First-principles data

DFT (r2SCAN) gives a Ta-for-Hf substitution in HfK2O6Te (Fm-3m) (1 of 4 replaced) (remark: doubtful) an energy of substitution of 2.81 eV.

In the lab, NiSe (phase not stated) shows a formation enthalpy of -14.7 kcal/mol (precipitated). DFT (r2SCAN) predicts that NiSe (P6_3/m) has an E_form of -0.28 eV per atom.

HISS gives neutral W on the Mo site in Mo3Ta3W2 (R-3m) (cell size N_atoms = 32) a density of states N(E) averaged over approximately EF ± 0.4 eV of 0.486 states/eV per atom.

DFT-PBEsol gives a Nb-for-Ta substitution in CuGaTa4 (P4/mcc) (1 of 16 replaced) an energy of substitution of 0.02 eV.

DFT (r2SCAN) gives Ag substituting for Rh in ScHfIrRh (F-43m) (1 in 8) an energy of substitution of 1.75 eV.

HISS+SOC predicts that a (100)-oriented AgScSe2 surface (P2_12_12_1) (4.0 Å thick layer) has an E_vac − E_VBM of 6.63 eV.

DFT-PBEsol gives Fe5Ni2PdPt2 (P4/mmm) a min. optical phonon freq. at Γ (imag. as negative) of 55.79 1/cm.

SevenNet-0 (machine-learned potential) gives N3Sc2Zr2 (C2/m) a min. optical phonon freq. at Γ (imag. as negative) of 127.8 1/cm.

DFT (r2SCAN) gives As3In4N (Amm2) a unit cell dimension a of 4.109 Å, a unit-cell edge length b of 8.280 Å and a unit-cell parameter c of 11.68 Å.

DFT-PBEsol gives a (010)-oriented C6MoTi5 surface (C2/m) (4.6 Å thick layer) a surface energy per unit area of 3.81 J m-2.

r2SCAN+rVV10 predicts that a (110)-oriented CoHf5Zn4 surface (P4/mmm) (4.6 Å thick layer) has a density of states N(E) averaged over approximately EF ± 0.2 eV of 0.983 states/eV per atom.

HISS gives a (11-20)-oriented CF2N2Sr2 surface (P-3m1) (4.0 Å thick layer) a calculated minimum vertical band gap of 4.567 eV.

hybrid DFT (HSE06) gives neutral Au on the Ag site in Ag4Au5Zn4 (P-1) (cell size N_atoms = 26) (remark: doubtful) a density of states N(E) averaged over approximately EF ± 0.4 eV of 0.270 states/eV per atom.

AM05 gives NbPRh (Pnma) a density of states N(E) averaged over approximately EF ± 0.4 eV of 0.627 states/eV per atom.

DFT (LDA) predicts that Br6CsMnSc (P312) has a largest single-site spin moment (m_max) of 4.770 μ_B.

MS0 predicts that a F-for-O substitution (site 14 of 15) in Magnéli phase O15Ti8 (1 of 30 replaced) has a density of states N(E) averaged over approximately EF ± 0.4 eV of 0.322 states/eV per atom, a degree of spin polarisation around EF of 56.97 %, a net μ_spin per cell of 5 μ_B and a largest single-site spin moment (m_max) of 0.627 μ_B.